First-principles data

Q: What does r2SCAN+rVV10 give for Pca21 HfO2 with S replacing 6.25% of the anions (uniform switching with interconversion of polar and spacer layers, Hf32O60S4 supercell, no external stress) (remark: this method missed its lab check; real films switch at far lower fields)?
A: The intrinsic coercive field from the path's steepest slope (forward) is 15.9 MV/cm and the intrinsic coercive field from the path's steepest slope (backward) is 15.6 MV/cm.

Q: What does LDA give for AlN in the wurtzite structure with 12.5% Mg and 12.5% Zr cation substitution and sequential dopant filling of adjacent basal planes (zero stress, Al36Mg6Zr6N48 supercell, homogeneous polarization switching via the layered hexagonal phase) (remark: the same calculation in r2SCAN+rVV10 missed its lab check; real films switch at far lower fields)?
A: The intrinsic coercive field from the path's steepest slope (forward) is 22.4 MV/cm and the intrinsic coercive field from the path's steepest slope (backward) is 21.8 MV/cm.

Task: estimate the r2SCAN+rVV10 result for wurtzite GaN with 6.25% Mg and 2.08% Mo on the cation sublattice (fully relaxed, one Ga44Mg3MoN48 SQS, uniform switching through the layered hexagonal (P6_3/mmc) structure) (remark: this method missed its lab check; real films switch at far lower fields).
Answer: intrinsic coercive field from the path's steepest slope (forward) 35.9 MV/cm and intrinsic coercive field from the path's steepest slope (backward) 37.1 MV/cm

Q: What does r2SCAN+rVV10 give for wurtzite Zn0.67Mg0.33O with silicon substituted on 4.17% of cation sites and a compensating cation-vacancy concentration of 4.17% of cation sites (fully relaxed, one Zn28Mg16Si2O48 SQS, uniform switching through the layered hexagonal (P6_3/mmc) structure) (remark: this method missed its lab check; real films switch at far lower fields)?
A: The intrinsic coercive field from the path's steepest slope (forward) is 11.8 MV/cm and the intrinsic coercive field from the path's steepest slope (backward) is 10.3 MV/cm.

Q: What does r2SCAN+rVV10 give for wurtzite AlN with Li on 12.5% of the cation sites and P on 12.5% of the cation sites (stress-free, one quasi-random Al36Li6P6N48 cell, uniform polarization reversal through the layered hexagonal structure) (remark: this method missed its lab check; real films switch at far lower fields)?
A: The intrinsic coercive field from the path's steepest slope (forward) is 20.7 MV/cm and the intrinsic coercive field from the path's steepest slope (backward) is 27.9 MV/cm.

Task: estimate the r2SCAN+rVV10 result for polar orthorhombic (Pca21) ZrO2 with Mg on 3.12% of the cation sites and W on 3.12% of the cation sites (stress-free, one quasi-random Zr30MgWO64 cell, uniform polarization reversal with oxygen crossing the cation planes, through Pbcm) (remark: this method missed its lab check; real films switch at far lower fields).
Answer: intrinsic coercive field from the path's steepest slope (forward) 13.8 MV/cm and intrinsic coercive field from the path's steepest slope (backward) 13.8 MV/cm

Q: What does PBEsol give for cation-codoped polar orthorhombic Hf0.5Zr0.5O2 containing Y (9.38% of cation sites) and V (9.38% of cation sites) (stress-free cell, one SQS of composition Hf13Zr13Y3V3O64, uniform +P to -P reversal, polar ↔ spacer layers) (remark: the same calculation in r2SCAN+rVV10 missed its lab check; the polar phase is strongly distorted; real films switch at far lower fields)?
A: The intrinsic coercive field from the path's steepest slope (forward) is 5.4 MV/cm and the intrinsic coercive field from the path's steepest slope (backward) is 6.6 MV/cm.

Task: estimate the LDA result for polar orthorhombic (Pca21) ZrO2 with Ba on 6.25% of the cation sites and compensating vacancies on 3.12% of the O sites ((001) film at +2% biaxial strain, one quasi-random Zr30Ba2O62 cell, uniform polarization reversal with oxygen crossing the cation planes, through Pbcm) (remark: the same calculation in r2SCAN+rVV10 missed its lab check; real films switch at far lower fields).
Answer: intrinsic coercive field from the path's steepest slope (forward) 14.6 MV/cm and intrinsic coercive field from the path's steepest slope (backward) 14.7 MV/cm

Q: What does LDA give for vacancy-compensated Er-doped Pca2₁ Hf0.5Zr0.5O2, Er on 6.25% of cation sites and vacancies on 1.56% of O sites (Hf15Zr15Er2O63 SQS (one configuration), (001) film strained biaxially by +2%, collective polarization reversal, anions crossing the cation planes, Pbcm-mediated) (remark: the same calculation in r2SCAN+rVV10 missed its lab check; real films switch at far lower fields)?
A: The intrinsic coercive field from the path's steepest slope (forward) is 16.6 MV/cm and the intrinsic coercive field from the path's steepest slope (backward) is 15.5 MV/cm.

Q: What does LDA give for polar orthorhombic (Pca21) Hf0.5Zr0.5O2 with uncompensated vacancies on 1.56% of the O sites ((111) film at 0% biaxial strain, one quasi-random Hf16Zr16O63 cell, uniform polarization reversal with the polar and spacer layers swapping roles) (remark: the same calculation in r2SCAN+rVV10 missed its lab check; real films switch at far lower fields)?
A: The intrinsic coercive field from the path's steepest slope (forward) is 14.8 MV/cm and the intrinsic coercive field from the path's steepest slope (backward) is 12.1 MV/cm.

Task: estimate the r²SCAN result for wurtzite ZnO containing 8.33 at.% cadmium relative to total cations (uniform switching path through layered-hexagonal, (0001) film, ε_biax = -3%, one quasirandom Zn44Cd4O48 cell) (remark: the same calculation in r2SCAN+rVV10 missed its lab check; real films switch at far lower fields).
Answer: intrinsic coercive field from the path's steepest slope (forward) 53.5 MV/cm and intrinsic coercive field from the path's steepest slope (backward) 44.5 MV/cm

Q: What does r2SCAN+rVV10 give for polar orthorhombic (Pca21) Hf0.75Zr0.25O2 with Ga on 12.5% of the cation sites and compensating vacancies on 3.12% of the O sites (stress-free, one quasi-random Hf21Zr7Ga4O62 cell, uniform polarization reversal with oxygen crossing the cation planes, through Pbcm) (remark: this method missed its lab check; includes an atom's hop to another site; real films switch at far lower fields)?
A: The intrinsic coercive field from the path's steepest slope (forward) is 18.0 MV/cm and the intrinsic coercive field from the path's steepest slope (backward) is 13.9 MV/cm.